First-principles data

formula  case  functional  remark  result
zincite (ZnO)  V(Zn)-Li(Zn) associate, charge -2, spin 1/2, about C1 symmetry, nucleus: Li with 4 O at 1.92 to 1.98 Å, part of the defect, 1.98 Å from the atom with the most spin  r2SCAN on HSE06 geometries  -  isotropic ⁷Li hyperfine coupling a -3.26 MHz; axial ⁷Li hyperfine coupling b (A∥ = a + 2b) 2.53 MHz; quadrupole coupling eQVzz/h of ⁷Li -0.11 MHz; net spin on the atom (in its Voronoi cell) -0.004 electrons
alpha-quartz SiO2  Li(i)-V(Si) associate, charge -2, spin 1/2, about C1 symmetry, nucleus: Li with 4 O at 1.79 to 1.89 Å, part of the defect, 1.89 Å from the atom with the most spin  HSE  HSE06, which gave the structure, may spread the hole too far  isotropic ⁷Li hyperfine coupling a -4.71 MHz; axial ⁷Li hyperfine coupling b (A∥ = a + 2b) 2.33 MHz; quadrupole coupling eQVzz/h of ⁷Li -0.24 MHz; field-gradient asymmetry η 0.80; net spin on the atom (in its Voronoi cell) -0.005 electrons; net s spin on the atom (in its PAW sphere) -0.001 electrons